With r²SCAN+rVV10, we obtain for Hf₀.₅Zr₀.₅O₂ with the monoclinic P21/c structure, Pr acceptors on 12.5% of the cation sublattice, O-site vacancies (3.12%) providing charge compensation (relaxed lattice parameters and positions (zero stress), one Hf₁₄Zr₁₄Pr₄O₆₂ SQS, no configurational averaging) an average dynamical charge of Pr, Born (transverse) of 4.14 e, an average dynamical charge of Hf, Born (transverse) of 5.13 e, an average dynamical charge of Zr, Born (transverse) of 5.19 e and an average dynamical charge of O, Born (transverse) of -2.60 e.